BiInSe3, neutral In-site vacancy (V_In) in a sheet, supercell size: 35 atoms; r2SCAN; net spin magnetisation per cell: 2.998 Bohr magnetons; maximum site-projected spin moment: 0.379 Bohr magnetons
GeSiO4 (I-4), substitutional Sb impurity at the Ge site (Sb_Ge), substitution level 1/5; BLYP+D3(BJ); net spin magnetisation per cell: 1 Bohr magnetons; maximum site-projected spin moment: 0.342 Bohr magnetons
Li6CoCl8 (I4/mmm), substitutional Zn impurity at the Li site (Zn_Li), substitution level 1/12; PBEsol; net spin magnetisation per cell: 5 Bohr magnetons; maximum site-projected spin moment: 2.187 Bohr magnetons
CaTe2 (Pa-3), substitutional P impurity at the Te site (P_Te), substitution level 1/16; r2SCAN; net spin magnetisation per cell: 0.998 Bohr magnetons; maximum site-projected spin moment: 0.260 Bohr magnetons
Mg2ZnO3 (P-3m1), Sb substituting for Zn, 1 in 6; r2SCAN+D3(BJ)-ATM (remark: doubtful); net spin magnetisation per cell: 0.125 Bohr magnetons; maximum site-projected spin moment: 0.009 Bohr magnetons
In4TeSe2S (P3m1), P substituting for S, 1 in 4; PBE+D3 (remark: doubtful); net spin magnetisation per cell: 0.419 Bohr magnetons; maximum site-projected spin moment: 0.047 Bohr magnetons
MgInAlO4 (Imma), neutral In-site vacancy (V_In), supercell size: 28 atoms; PBEsol; net spin magnetisation per cell: 3 Bohr magnetons; maximum site-projected spin moment: 0.334 Bohr magnetons
CaPbF4 (P21/m), substitutional O impurity at the F site (O_F) (site 1 of 4), doped with 6.25% oxygen; PBEsol; net spin magnetisation per cell: 1 Bohr magnetons; maximum site-projected spin moment: 0.345 Bohr magnetons